Calculated properties

aqueous Si–Si oxidation with HO2⁻ as the oxidant at the Si(OH)F-Si edge unit of a Si(100) cluster model (ten-atom Si cage, dangling bonds saturated with hydrogen), 3 more waters included explicitly, 1 mol dm⁻³ etchant, oxidation proceeds stepwise by ωB97M-V/SMD//B3LYP-D4 (remark: this method missed its lab check; no saddle was found, so a constrained structure stands in for it) -> electronic energy ΔE of the first TS (formation of the silicon-oxygen bond) with the isolated reactants as zero -48.0 kJ/mol